Calculated properties

crystal, symmetry, functional, result
Zr2Rh5InB2, "P4/mbm, #127", r²SCAN, magnitude of CQ(In) 91.4 MHz; highest NQR transition frequency for In 15.2 MHz; EFG tensor eigenvalue Vzz for B -0.42 ×10²¹ V/m²; asymmetry parameter of the electric field gradient at B 0.62; magnitude of CQ(B) 0.408 MHz; highest NQR transition frequency for B 0.217 MHz
Na4HgBr4, "I4/m, #87", r2SCAN+rVV10, magnitude of CQ(Br) 8.35 MHz; highest NQR transition frequency for Br 4.28 MHz
Sr2CaPtO6, "P21/c, #14", r²SCAN, magnitude of CQ(Ca) 0.381 MHz; highest NQR transition frequency for Ca 0.076 MHz
TaV2Ga, P4/mmm, r²SCAN, magnitude of CQ(V) 3.75 MHz; highest NQR transition frequency for V 0.803 MHz; EFG tensor eigenvalue Vzz for Ga -4.61 ×10²¹ V/m²; asymmetry parameter of the electric field gradient at Ga 0.00; magnitude of CQ(Ga) 19.1 MHz; highest NQR transition frequency for Ga 9.53 MHz